Within DFT-r2SCAN, a Zn atom (bonded to 4 O; 3.88 Å from the defect) at interstitial H (charge -1; as a hydroxyl; nearest metals Zn at 2.4 Å, Zn at 2.5 Å, Ga at 2.5 Å, Ga at 2.5 Å and In at 2.8 Å) in glassy InGaZnO₄ (remark: not checked against measurements; a learned potential made the glass; metals trap two of the electrons, and in HSE06 such forms are almost never as stable as charge +1; without the cell's charged background, about 0.2 eV higher per unit of positive charge; with the core hole its sign may differ) is found to have an initial-state Zn 1s binding energy relative to the average for zinc in the defect-free film of -0.63 eV and an initial-state Zn 1s core-level binding energy shift relative to the same atom in the defect-free structure of -0.21 eV.